DFT results

[PBEsol] monoclinic Fe3CoPt2 (space group P2/m, monoclinic): mean separation ⟨d⟩ between platinum and its 13 closest neighbors = 2.692 angstrom